First-principles data

| Formula | Space group | System | Method | Remark | Defect formation energy [eV] |
|---|---|---|---|---|---|
| Ca2Pt3AgGe4 | P-4m2, tetragonal | neutral Pt vacancy defect (4-fold site), 30-atom simulation cell, with respect to the elemental phases | r²SCAN | - | 1.84 |
| Ba5Bi2P | P-1, triclinic | neutral Bi vacancy defect, 32-atom simulation cell, with respect to the elemental phases | rev-vdW-DF2 | doubtful: it includes the strain energy of another functional's geometry | 3.05 |
| InGaSb2 | R3m | neutral Sb-on-Ga antisite (site 1 of 2), 32-atom cell, from the pure elements | r²SCAN | - | 1.67 |
| GeSi5 | C2 | neutral Ge-on-Si antisite (site 1 of 6), 48-atom cell, Ge-rich | HSE06 | doubtful: it includes the strain energy of another functional's geometry | 0.02 |
| ZrNb3C4 | R-3m, rhombohedral | neutral antisite Zr on the Nb sublattice (site 1 of 2), 32-atom simulation cell, with respect to the elemental phases | MS2 | doubtful: it includes the strain energy of another functional's geometry | -0.71 |
| Y4ZnSe3 | I4/mmm, tetragonal | neutral Se vacancy defect (site 1 of 2), 32-atom simulation cell, with respect to the elemental phases | vdW-DF | doubtful: it includes the strain energy of another functional's geometry | 4.39 |
| NaSrLaBr6 | P3 | neutral H interstitial, 27-atom cell, from the pure elements | r2SCAN+D3(BJ) | - | 2.25 |
| Ga5Al3Se4S4 | P3m1, trigonal | neutral S vacancy defect (site 2 of 4), 48-atom simulation cell, with respect to the elemental phases | r2SCAN+D3(BJ) | - | 3.65 |